DFT results

## Ru(CH2CHCHCH2)(PhEt) adsorbed on Ru(0001) precovered with 0.6 PhEt per nm², 1.59 nm² cell, PhEt: ethylbenzene
rev-vdW-DF2 results
shortest Ru_ads–Ru_surf distance: 2.47 angstrom
closest C(ads)–Ru(surf) contact: 2.14 angstrom
longest Ru-C bond length in the adsorbate: 2.27 angstrom
longest C–C bond in the adsorbed species: 1.52 angstrom